Simulation summary

compound  space group  theory  remark  formation energy from the elements [eV atom⁻¹]
Pb₂ZnS₃  Immm  rVV10+SOC  -  -0.54
Ba₄AgAs  P2/m  rVV10  -  -0.48
beta-silyl rubidium  -  N12  -  -0.04
palladium(IV) oxide  P-3m1  RPA@r²SCAN  -  -0.36
Ga₂AlP₂As  Imm2  AM05  doubtful: it includes the strain energy of another functional's geometry  -0.41
RbNa₂Sc₃S₆  Cm  r2SCAN  -  -1.98
Zr₂Hf₃Ir  R-3m  r2SCAN  -  -0.39
KMoCl6  R-3  vdW-DF  -  -1.59
RbRhTe₂  R-3m  r2SCAN  -  -0.72
Cu₄As  I4/m  PBEsol  -  0.03
YZnSi  I41md  rVV10  -  -0.58
BaAgGaSn₂  I-4m2  LDA  doubtful: it includes the strain energy of another functional's geometry  -0.44
Ca3Al4Cd2  P-62m  PBEsol+SOC  doubtful: it includes the strain energy of another functional's geometry  -0.27
Sr₂ZnAsBi  Cmc2₁  r2SCAN  -  -1.01
Cs₂RbCl₃  P-3m1  HSE06  -  -2.07
LiYRhBi  F-43m  PBEsol  -  -0.69